Fe (space group Im-3m, No. 229), cleavage through a sheet of Cu on Fe sites in the (110) plane, Γ_Cu = 4.55 nm⁻² (1 per 4 primitive 2D cells), cell charge q = 0, cleaved between atomic planes spaced by 1.97 Å
functional: PBEsol
remark: not checked against measurements
energy per unit cross-sectional area to cleave into two relaxed surfaces: 5.38 J m⁻²

Pt (space group Fm-3m, No. 225), cleavage through a sheet of Cu on Pt sites in the (111) plane, Γ_Cu = 3.72 nm⁻² (1 per 4 primitive 2D cells), cell charge q = 0, cleaved between atomic planes spaced by 2.27 Å
functional: RPBE on rescaled r2SCAN geometries
remark: not checked against measurements
energy per unit cross-sectional area to cleave into two relaxed surfaces: 2.79 J m⁻²